{"formula": "V8NiPd2Pt", "sg": "C2/m", "xc": "r²SCAN", "calculated band-gap energy [eV]": 0.00}
{"formula": "Ni3PdZn4As4", "sg": "P-43m", "xc": "HSEsol", "calculated band-gap energy [eV]": 0.00}
{"formula": "LiPbIrH6", "sg": "F-43m", "xc": "LC-ωPBE", "calculated band-gap energy [eV]": 7.43}
{"formula": "In3B4P6As", "sg": "R3m", "xc": "HSE", "calculated band-gap energy [eV]": 0.36}